Calculations on a (10-10) slab of MgCu2 (P63/mmc) with r2SCAN meta-GGA yield a specific surface energy of 1.30 J/m^2.
With DFT (PBEsol), we obtain for the (11-23) surface of Ti3N2 (R-3c) a specific surface energy of 2.42 J/m^2.
Calculations on the (40-1) surface of Nb5Mo (C2/m) with r2SCAN meta-GGA yield a specific surface energy of 2.45 J/m^2.
With r2SCAN meta-GGA, we obtain for a (130) slab of CsNd2CuSe4 (Cmcm) (remark: may be polar) a specific surface energy of 0.67 J/m^2.
Calculations on a (310) slab of Zr4O (Pm-3m) with r2SCAN meta-GGA yield a specific surface energy of 1.89 J/m^2.
With r2SCAN meta-GGA, we obtain for the (011) surface of ScVO4 (Cmcm) a specific surface energy of 0.79 J/m^2.
Calculations on a (100) slab of BaCu3Si2 (C2/m) with r2SCAN meta-GGA yield a specific surface energy of 0.82 J/m^2.
Calculations on the (131) surface of NdCoSi2 (Cmcm) (no spin) with r2SCAN meta-GGA yield a specific surface energy of 1.41 J/m^2.
Calculations on the (0001) surface of Y2Co17 (R-3m) with r2SCAN meta-GGA yield a specific surface energy of 2.24 J/m^2.
Calculations on a (21-31) slab of MgRh3B2 (P6/mmm) with r2SCAN meta-GGA yield a specific surface energy of 1.93 J/m^2.
Calculations on the (110) surface of Ca3TlN (Pm-3m) with r2SCAN+rVV10 yield a specific surface energy of 0.99 J/m^2.
With r2SCAN meta-GGA, we obtain for a (221) slab of LaPt3 (Pm-3m) a specific surface energy of 0.99 J/m^2.